Simulation summary

Ni (Fm-3m), W on Ni's site at the 1/2⟨110⟩ edge dislocation, 1/2⟨110⟩(111) slip system, dislocation line along ⟨112⟩, one defect every 8.7 Å along the dislocation by RPBE => W nearest-neighbour distance at the dislocation core 2.50 Å, Löwdin atomic charge of W at the dislocation core -0.09 e, Hirshfeld-projected atomic moment of tungsten at the dislocation core 0.16 μB, distance from the dislocation core center to the most stable site 4.2 Å, Voronoi excess volume of its most favourable core site before segregation 4.5 %
reaction Zr(cyclo[C(CH3)CHCCHCH])(CH3O)(MeCp)(CH3)* → Zr(CH3O)(MeCp)(CH3)* + cyclo[C(CH3)CHCCHCH]* on Al-terminated D023-ZrAl3(110) by harmonic transition-state theory on optB88-vdW//rev-vdW-DF2 (remark: the same calculation in rev-vdW-DF2 missed its lab check on barriers) => log10(k1/s⁻¹), forward step, T = 200 °C 8.7, log10(k1/s⁻¹), forward step, T = 300 °C 9.7, log10(k1/s⁻¹), forward step, T = 400 °C 10.4, log10 of the reverse rate constant in s⁻¹ at 300 °C, per site at unit coverages 9.2
conversion of Si(OH)(CH3)(OSiH3)2 and H2O2 to Si(OH)(OCH3)(OSiH3)2 and H2O in an aqueous medium, solutes in molecular (undissociated) form, 1 M in pure water, implicit solvation only by LC-ωPBE-D3(BJ)/SMD//B3LYP-D4 (remark: checked against only a few measurements) => reaction Gibbs energy ΔrG at 25 °C -321.4 kJ/mol
amorphous In-Ga-O with In:Ga = 1:5, Ga atom (bonded to 5 O; to 4 O without the defect; 2.58 Å from the defect) at interstitial H (charge -1; as a hydroxyl; nearest metals Ga at 2.5 Å, Ga at 2.5 Å, Ga at 2.6 Å, Ga at 2.6 Å and Ga at 2.9 Å) by HSE06 on r²SCAN geometries (remark: such values missed their lab check; a learned potential made the glass; metals trap two of the electrons, and in HSE06 such forms are almost never as stable as charge +1; includes a lasting rearrangement of the glass) => C_Q (e²qQ/h) of ⁷¹Ga -17.0 MHz
MoPt2-type WPt2 by GGA-PBEsol (remark: not checked against measurements) => ballistic-limit conductance per cross-sectional area, current crossing the (111) plane 1.05 ×10¹⁵ S/m², orientation-averaged ballistic conductance per unit area 0.859 ×10¹⁵ S/m²
am-In2O3, O atom (bonded to 4 In; 3.24 Å from the defect) at an O vacancy holding one H (charge -1; as H on metal; the missing O was bonded to 4 In; nearest metals In at 1.9 Å, In at 2.2 Å, In at 2.4 Å, In at 2.4 Å and In at 3.4 Å) by r²SCAN (remark: such values missed their lab check; a learned potential made the glass; it may ionize in a larger cell; metals trap two of the electrons, and in HSE06 such forms are almost never as stable as charge +1; includes a lasting rearrangement of the glass) => C_Q(¹⁷O) 1.82 MHz, quadrupolar asymmetry 0.19
Al7BN8 (Cm), interstitial gold, ordered alloy, at the chemical-potential limit that minimizes the defect formation energy, μ_Au = 0 eV referenced to the element by r²SCAN with HSE06 band edges (remark: a lower state may be missing; an unsure finite-size correction; not checked against measurements) => formation energy E_f of the defect with charge +3 for a Fermi level at the top of the valence band 2.48 eV
the gas-phase ligand exchange GeH4 + BCl3 → GeH3Cl + BHCl2 by CCSD(T)//ωB97X-D3(BJ) (remark: not checked against measurements; its basis overbinds saddles with such heavy atoms, so the barrier is probably too low) => enthalpy of activation at 298 K (singlet pathway, from separated reactants) 111.9 kJ/mol
ZnTe (F-43m) with Sb on 6.25% of the Te sites (1.1×10²¹ cm⁻³), periodic array of neutral dopants, at the undoped r2SCAN+rVV10 lattice, no spin-orbit coupling by r²SCAN (remark: not checked against measurements) => energy shift upon doping of the lowest component of the split valence band maximum -0.566 eV, lowest-sublevel spectral weight of the split valence band edge Ev 12 %, change in energy with doping of the next-to-lowest level arising from valence band edge splitting 0.237 eV, SW of the 2nd-lowest VBM sublevel 87 %
amorphous Si2N2O terminated with 1.7 NH2, 3.4 OH and 3.4 NH groups per nm², etch step (*N)(*O)2SiF + HF(g) → (*O)2SiF2 + *NH (HF breaking the Si-N back bond, with a neighbouring group of the surface as the proton's relay), reactive Si (initial bond lengths to F, O, O, N of 1.59, 1.62, 1.62, 1.70 Å), scission of the 1.70 Å bond, 1.18 nm² supercell by r²SCAN+rVV10 (remark: one patch of a glass that a learned potential made; one site of one small amorphous model; the surface is metastable, as it has a lower form) => zero-point vibrational energy (ZPVE) correction to the pre-reaction adsorption energy 0.06 eV
a-Ta2O5 functionalized with OH at 4.7 groups/nm², C atom (in C9H17N2Zr; bonded to H, 2 C and Zr; one of 5 alike) of the adsorbed product of the step O-H* + ZrCp(NMe2)3 → O-Zr(C5H5)(NMe2)2* + HNMe2, adsorbed at a surface density of 0.79 × 10¹⁴ per cm² by HSE06 ΔSCF on r²SCAN+rVV10 geometries (remark: its lab check passed, but had no case like this; one small patch, and a learned potential made the glass; the surface is metastable, as it has a lower form; the product may have lower forms) => C 1s BE (vs. E_vac of the adsorbate-free surface, one-point calibration to experiment) 289.71 eV
bare Pt(111) surface, N atom (in N2; bonded to N, and to Pt of the surface) of reacted N2O (split into N2 (on Pt) and O (on Pt)), adsorbed at a surface density of 0.94 × 10¹⁴ per cm² by RPBE ΔSCF on r²SCAN+rVV10 geometries (remark: other products may be lower) => BE(N 1s) relative to the Fermi edge with single-line experimental calibration 400.56 eV
fragmentation of surface-bound AlH(CH3)2 into surface-bound AlH(CH3) and CH3 on RhAl(110) with Al/Rh termination and a pre-existing Rh adlayer of 15.8 atoms nm⁻², 1.01 nm² surface supercell by harmonic transition-state theory on optB88-vdW//rev-vdW-DF2 (remark: the same calculation in rev-vdW-DF2 missed its lab check on clean surfaces' barriers; a bond is so stretched that an adsorbate may be little more than its pieces; a pose with a barely broken bond is lower; an adsorbed state may be short-lived; it may split as it lands; the barrier may be far too high, as the top wasn't joined to the reactant; no saddle, as the path falls straight to the products) => log10(k1/s⁻¹), forward step, T = 200 °C 8.9, log10(k1/s⁻¹), forward step, T = 300 °C 9.5, log10(k1/s⁻¹), forward step, T = 400 °C 9.8
(2×1)-reconstructed Ge(100) surface with each dimer capped by one SH and one H and all SH on the same side of the row, gain peak (mostly the antisymmetric N-C stretch of CH3 bonded to N) in the infrared difference spectrum (after less before, reacting groups only, field normal to the surface, 20 cm-1 line width) of the step S-H* + Hf(NMe2)4 → S-Hf(NMe2)3* + HNMe2, 1.3 nm² supercell by r²SCAN+rVV10 (remark: the product may have lower forms) => vibrational frequency in the harmonic approximation 1180 cm-1
MgO (Fm-3m), N on O's site next to a vacancy of Mg, charge -1, spin 1, about C2v symmetry, nucleus: Mg with 5 O at 2.01 to 2.09 Å and 1 N at 2.24 Å, 2.24 Å from the atom with the most spin by PBEsol on HSE06 geometries => ²⁵Mg quadrupolar coupling constant CQ 2.89 MHz, site spin magnetisation (Voronoi-cell integration) 0.031 electrons
a-In–Ga–Zn–O with cation ratio In:Ga:Zn = 1:3:6, O atom (bonded to 1 Ga and 2 Zn; to 1 Ga and 3 Zn without the defect; 3.41 Å from the defect) at interstitial H (charge +1; as a hydroxyl; nearest metals Zn at 2.4 Å, Zn at 2.4 Å, Zn at 2.6 Å, Ga at 2.8 Å and Zn at 2.8 Å) by LAK on r²SCAN geometries (remark: such values missed their lab check; a learned potential made the glass; includes a lasting rearrangement of the glass; the sign means little, as η is near 1) => C_Q(¹⁷O) 4.46 MHz